Simulation summary

Q: What does PBEsol on HSE06 bands+SOC give for tetragonal MgZnO<sub>2</sub> (P4/nmm) ((001) plane strained biaxially by -2%)?
A: The directionally averaged electron mobility at 300 K is 234.9 cm² V⁻¹ s⁻¹, the 300 K electron mobility averaged within the strain plane is 250.6 cm² V⁻¹ s⁻¹ and the μ<sub>e</sub>,⊥(300 K) along the strain-plane normal is 203.7 cm² V⁻¹ s⁻¹.